| crystal | space group | system | method | remark | result |
|---|---|---|---|---|---|
| orthorhombic Sn<sub>2</sub>Pd<sub>2</sub>NbY | Pmn2<sub>1</sub> | mobile electrons | HSE06 + spin-orbit coupling | - | thermoelectric power at 600 K and a carrier density of 1e+18 cm⁻³ -460 μV K⁻¹; thermoelectric power at 600 K and a carrier density of 1e+19 cm⁻³ -419 μV K⁻¹; thermoelectric power at 600 K and a carrier density of 1e+20 cm⁻³ -232 μV K⁻¹; thermoelectric power at 600 K and a carrier density of 1e+21 cm⁻³ -83 μV K⁻¹ |
| orthorhombic ZnSrBaAs<sub>2</sub> | Cmc2<sub>1</sub> | - | r²SCAN+rVV10 and r²SCAN | - | elastic constant C<sub>44</sub> 22.7 GPa; elastic constant C<sub>55</sub> 34.7 GPa; elastic constant C<sub>66</sub> 39.1 GPa |
| tetragonal Cd<sub>4</sub>Te<sub>2</sub>SeS | I-42m | - | r²SCAN and r²SCAN+rVV10 | signs depend on the cell's orientation | ionic contribution to the Pockels coefficient r<sub>41</sub> -0.80 pm/V; ionic contribution to the Pockels coefficient r<sub>63</sub> -0.59 pm/V |
| tetragonal Nb<sub>2</sub>TiB<sub>2</sub> | P4/mbm | - | DFT-r2SCAN | - | resistivity at 300 K with current parallel to a 22 μΩ-cm; electrical resistivity along the c axis at 300 K 21 μΩ-cm |
| monoclinic Bi<sub>2</sub>AgSe<sub>3</sub>Cl | P2<sub>1</sub>/m | p-type carriers | r²SCAN + spin-orbit coupling | The undoped crystal's own electrons and holes change the coefficient by 10 μV/K or more up to 10¹⁸ per cm³ at 600 K and up to 10¹⁹ at 900 K, and the second set's often at heavier doping and lower temperature too. Those values hang on the gap, and on giving electrons and holes the same relaxation time. r2SCAN usually makes a gap too narrow. HSE06 gives these bands a gap of 0.81 eV | thermoelectric power at 900 K and a carrier density of 1e+18 cm⁻³ 87 μV K⁻¹; thermoelectric power at 900 K and a carrier density of 1e+19 cm⁻³ 293 μV K⁻¹; thermoelectric power at 900 K and a carrier density of 1e+20 cm⁻³ 342 μV K⁻¹; thermoelectric power at 900 K and a carrier density of 1e+21 cm⁻³ 151 μV K⁻¹ |
| monoclinic Al<sub>2</sub>Ag<sub>2</sub>TeSe<sub>3</sub> | C2 | mobile electrons | HSE06 + spin-orbit coupling | - | (S²σ/τ)_max at T = 300 K 1.6 ×10¹⁰ W/(m K² s); (S²σ/τ)_max at T = 600 K 4.5 ×10¹⁰ W/(m K² s); (S²σ/τ)_max at T = 900 K 7.9 ×10¹⁰ W/(m K² s) |
| monoclinic KNpO<sub>11</sub>N<sub>3</sub> | C2/c | - | DFT-r2SCAN | - | calculated band gap 1.09 eV |
| hexagonal Hf<sub>2</sub>Se | P6<sub>3</sub>/mmc | - | DFT-r2SCAN | - | high-energy cut-off of the phonon spectrum 28 meV |